Computed values

formula & symmetry & theory & remark & net magnetic moment μ [Bohr magnetons per atom] \\
\hline
GaS & No. 160 & r2SCAN meta-GGA & - & 0.0 \\
normal spinel MgIn2O4 & - & r2SCAN meta-GGA & - & 0.0 \\
La5Ir2O12 & C2/m & r2SCAN meta-GGA & - & 0.0 \\
Cu2MnSe4 & No. 164 & r2SCAN meta-GGA & - & 0.5 \\
Bi16Se3 & No. 166 & r²SCAN+rVV10 & - & 0.0 \\
Gd2W4O15 & No. 14 & r2SCAN meta-GGA & the magnetic order is undecided & 0.0 \\
Ba2Si5N8 & Pmn21 & r²SCAN+rVV10 & - & 0.0 \\
larnite (Ca2SiO4) & - & r2SCAN meta-GGA & - & 0.0 \\
YTaCo4B4 & No. 123 & r2SCAN meta-GGA & - & 0.0 \\
KLiHgTe2 & No. 119 & r²SCAN+rVV10 & - & 0.0 \\
K2N2Cl & No. 12 & vdW-DF3-opt2 & the magnetic order is undecided & 0.1 \\
Hf6CN5 & No. 12 & r2SCAN meta-GGA & - & 0.0 \\
Li2SnN2 & No. 164 & r2SCAN meta-GGA & - & 0.0 \\
GdIrSi3 & No. 107 & r2SCAN meta-GGA & - & 0.0 \\
Ca3Ni2Ge3O12 & No. 15 & r²SCAN+U & - & 0.1 \\
YSc2Rh & No. 62 & r2SCAN meta-GGA & - & 0.1 \\